Simulation summary

monoclinic La-Cu-Pd-Al compound La₂Cu₅PdAl in Cm by r²SCAN → formation energy -0.27 eV atom⁻¹
Hf3NbCN2 in I4mm by MACE-MPA-0 (machine-learned potential) → formation energy -1.22 eV atom⁻¹